{"formula": "barium lead iodide (Ba5PbI4)", "sg": "I4/m, No. 87", "xc": "r2SCAN+rVV10", "states at Fermi level with spin-orbit coupling [per eV per atom]": 0.45}
{"formula": "Mg-W-Rh compound MgWRh6", "sg": "P4/mmm, No. 123", "xc": "r2SCAN", "states at Fermi level with spin-orbit coupling [per eV per atom]": 0.82, "cohesive energy with spin-orbit coupling [eV/atom]": 5.40}